Computed values

Q: What does DFT-PBEsol give for Au2CaSe4Si (space group I222) (remark: doubtful: it relaxed to a cell whose proportions differ from the given one's by over 8%; without LO-TO splitting)?
A: The highest optical phonon frequency at Γ is 407 cm⁻¹.

Task: estimate the r2SCAN+D3(BJ) result for C8H18N2Te4 (space group C2/m) (under 2 GPa pressure) (remark: without LO-TO splitting).
Answer: highest optical phonon frequency at Γ 3143 cm⁻¹

Q: What does PET-OMat-S (machine-learned potential) give for Mg4NiRhRu2Sb4 (space group I222) (remark: without LO-TO splitting)?
A: The highest optical phonon frequency at Γ is 264 cm⁻¹.

Task: estimate the DFT-PBEsol result for CLiNO (space group R3m) (remark: without LO-TO splitting).
Answer: highest optical phonon frequency at Γ 2288 cm⁻¹

Task: estimate the SevenNet-l3i5 (machine-learned potential) result for SnGe4S5 (space group C2/m) (remark: without LO-TO splitting).
Answer: highest optical phonon frequency at Γ 234 cm⁻¹

Task: estimate the MACE-MPA-0 (machine-learned potential) result for Al2CoIr2ReTi2 (space group P-4m2) (remark: without LO-TO splitting).
Answer: highest optical phonon frequency at Γ 340 cm⁻¹

Q: What does DFT-PBEsol give for NbMnIn (space group P63/mmc) (remark: without LO-TO splitting)?
A: The highest optical phonon frequency at Γ is 232 cm⁻¹.

Task: estimate the DFT-PBEsol result for CO5PuRb (space group P63/mmc) (remark: without LO-TO splitting).
Answer: highest optical phonon frequency at Γ 1472 cm⁻¹

Task: estimate the PET-MAD-S 1.6 (machine-learned potential) result for As2Hg4Sr (space group R-3m) (remark: without LO-TO splitting).
Answer: highest optical phonon frequency at Γ 126 cm⁻¹

Task: estimate the PET-OMat-S (machine-learned potential) result for C8MoNb4Si3 (space group P3m1) (remark: without LO-TO splitting).
Answer: highest optical phonon frequency at Γ 694 cm⁻¹

Q: What does DFT-PBEsol give for Ce2NNiZn (space group P4/mmm) (remark: without LO-TO splitting)?
A: The highest optical phonon frequency at Γ is 593 cm⁻¹.

Task: estimate the PET-OMat-S (machine-learned potential) result for Ga7AlN4P4 (space group P3m1) (remark: without LO-TO splitting).
Answer: highest optical phonon frequency at Γ 604 cm⁻¹

Q: What does SevenNet-l3i5 (machine-learned potential) give for GeNiV (space group I4/mmm) (remark: without LO-TO splitting)?
A: The highest optical phonon frequency at Γ is 271 cm⁻¹.

Task: estimate the EAM (force field) result for FePt3Pd3 (space group Cm) (remark: without LO-TO splitting).
Answer: highest optical phonon frequency at Γ 224 cm⁻¹

Task: estimate the SevenNet-l3i5 (machine-learned potential) result for Fe2GeNi3 (space group P-3m1) (remark: without LO-TO splitting).
Answer: highest optical phonon frequency at Γ 273 cm⁻¹

Q: What does DFT-PBEsol give for AuCo2Sn (space group P4/mmm) (under biaxial strain of +2% in the (100) plane) (remark: without LO-TO splitting)?
A: The highest optical phonon frequency at Γ is 228 cm⁻¹.

Task: estimate the MACE-MPA-0 (machine-learned potential) result for Co6MnTi (space group P4/mmm) (remark: without LO-TO splitting).
Answer: highest optical phonon frequency at Γ 249 cm⁻¹

Q: What does SevenNet-0 (machine-learned potential) give for Ag8Nb (space group I4/mmm) (remark: without LO-TO splitting)?
A: The highest optical phonon frequency at Γ is 167 cm⁻¹.

Task: estimate the PET-OMat-S (machine-learned potential) result for Cu9MnNb2 (space group P4/mmm) (remark: not the ground state; without LO-TO splitting).
Answer: highest optical phonon frequency at Γ 226 cm⁻¹

Task: estimate the MACE-MPA-0 (machine-learned potential) result for CuLuO3 (space group Pbcm) (remark: without LO-TO splitting).
Answer: highest optical phonon frequency at Γ 652 cm⁻¹

Task: estimate the SevenNet-0 (machine-learned potential) result for Co5IrSc6 (space group Cmmm) (remark: without LO-TO splitting).
Answer: highest optical phonon frequency at Γ 261 cm⁻¹

Task: estimate the PET-OMAD-S (machine-learned potential) result for Ca2CuLaSe4 (space group Cmmm) (remark: without LO-TO splitting).
Answer: highest optical phonon frequency at Γ 248 cm⁻¹

Task: estimate the PET-OMAD-S (machine-learned potential) result for Mo4Nb2W (space group Fmm2) (remark: without LO-TO splitting).
Answer: highest optical phonon frequency at Γ 247 cm⁻¹

Task: estimate the PET-OMat-S (machine-learned potential) result for Cu2Lu2S5 (space group P42/m) (remark: without LO-TO splitting).
Answer: highest optical phonon frequency at Γ 328 cm⁻¹